Simulation summary

* amorphous In-Ga-Zn-O (In:Ga:Zn = 1:3:6), Zn atom (bonded to 4 O at 1.91 to 2.03 Å), quenched, defect-free, sample ID 4: LAK on r²SCAN geometries (remark: such values missed their lab check; a learned potential made the glass) C_Q (e²qQ/h) of ⁶⁷Zn 24.0 MHz
* TiHCl3···AlH2Cl product complex formed by gas-phase ligand exchange between TiCl4 and AlH3, S = 0: ωB97X-D3(BJ) Mayer bond order of the additional Cl–Al bond between the two reactants 0.71, Σq_Hirshfeld (atoms of reactant 1) -0.11 e
* aqueous oxidation of the Si-H bond of SiH(SiH3)2-H (a cluster model of silicon) by H2O2 with H3O⁺, 3 extra waters included explicitly, relative to the preassociated etchant at 1 M, single-step oxidation path: PBE0-D3(BJ)/SMD//B3LYP-D4 (remark: this method missed its lab check) activation free energy at 25 °C (largest rise from the reactants or any earlier minimum) 118.4 kJ/mol, log10 of the Eyring rate constant per bond (s⁻¹) at 25 °C and 1 M preassociated etchant -7.9
* monoclinic (P21/c) Hf0.5Zr0.5O2 with Ti on 18.8% of the cation sites, stress-free, one quasi-random Hf13Zr13Ti6O64 cell: r²SCAN+rVV10 Bader charge of Ti (average) 2.34 e, Bader charge of Hf (average) 2.72 e, Bader charge of Zr (average) 2.68 e, Bader charge of O (average) -1.32 e
* the gas-phase ion-pair formation e⁻ + MoCl4(NEt2) → MoCl3(NEt2)⁺ + Cl⁻ + e⁻: B2GP-PLYP-D3(BJ)//ωB97X-D3(BJ) (remark: not checked against measurements; spin-contaminated) thermochemical onset at 0 K 6.39 eV
* CNH adsorbed on HfN(100) exposing both Hf and N atoms: rev-vdW-DF2 (remark: the program warned about an electronic state) closest C(ads)–Hf(surf) contact 2.18 Å, closest N(ads)–Hf(surf) contact 2.21 Å, carbon–nitrogen bond length in the adsorbate 1.28 Å, nitrogen–hydrogen bond length in the adsorbate 1.03 Å
* reaction of GeH3-OH with HCl in water that breaks the Ge-O bond, 3 extra explicit H2O, [preassociated etchant] = 1 M, associative mechanism: ωB97M-V/C-PCM//B3LYP-D4 (remark: this method missed its lab check; no saddle was found, so a constrained structure stands in for it) ΔG of TS2 vs. separated reactants (Ge–O cleavage, 25 °C) 2.4 kJ/mol
* gaseous Mo(NtBu)(OH)2, name: (tert-butylimido)dihydroxomolybdenum: ωB97M-V//ωB97X-D3(BJ) Mo 4d character of the excess-electron orbital in the relaxed anion 60 %, Mo 5s character of the excess-electron orbital in the relaxed anion 35 %, root-mean-square (RMS) radius of the orbital occupied by the extra electron in the geometry-optimized anion 1.8 Å
* gaseous SH(OiPr), name: hydrido(isopropoxo)sulfur: binary-encounter-Bethe (BEB) theory on Hartree-Fock orbitals with an ωB97M-V threshold (remark: not checked against measurements) electron-impact ionisation rate coefficient for Maxwellian electrons at kT = 2 eV 2.8e-16 m³/s, electron-impact ionisation rate coefficient for Maxwellian electrons at kT = 3 eV 2.3e-15 m³/s, electron-impact ionisation rate coefficient for Maxwellian electrons at kT = 5 eV 1.5e-14 m³/s, electron-impact ionisation rate coefficient for Maxwellian electrons at kT = 10 eV 8.3e-14 m³/s
* antipolar orthorhombic (Pbca) HfO2 with Pb on 3.12% of the cation sites and compensating vacancies on 1.56% of the O sites, stress-free, one quasi-random Hf31PbO63 cell: r²SCAN+rVV10 (remark: not checked against measurements) E − E_Pca2_1 -15.7 meV per formula unit
* a-InGaZnO4, O atom (bonded to 1 Ga and 2 Zn; to 2 Ga and 2 Zn without the defect; 3.08 Å from the defect) at an O vacancy holding one H (charge -1; as H on metal; the missing O was bonded to 1 Ga and 3 Zn; nearest metals Zn at 1.8 Å, Zn at 1.9 Å, Zn at 2.0 Å, Ga at 3.0 Å and In at 3.3 Å): r²SCAN (remark: such values missed their lab check; a learned potential made the glass; it may ionize in a larger cell; metals trap two of the electrons, and in HSE06 such forms are almost never as stable as charge +1) ¹⁷O quadrupolar coupling constant C_Q 4.74 MHz, electric field gradient asymmetry parameter 0.70
* gas-phase reaction SnCl3(NiPr2) → SnHCl3 + iPrN=CMe2: transition-state theory on CCSD(T)//PBE0-D3(BJ) (remark: not checked against measurements) log10 k_uni (s⁻¹) in the high-pressure limit at 200 °C -10.9, log10 k_uni (s⁻¹) in the high-pressure limit at 300 °C -6.7, log10 k_uni (s⁻¹) in the high-pressure limit at 400 °C -3.7